Simulation summary

hybrid DFT (HSE06) run on Sr2CaSe3 [Cmcm] finished: d_max from Se to its first coordination shell = 3.151 angstrom
PBEsol+DMFT run on Au₂Pt₉Mn [P4/mmm, no. 123], (100) biaxial strain, ε = +0.75% finished: long-time d-shell moment in the paramagnet (maximum over sites) = 4.026 Bohr magnetons, largest instantaneous d-shell magnetic moment = 4.127 Bohr magnetons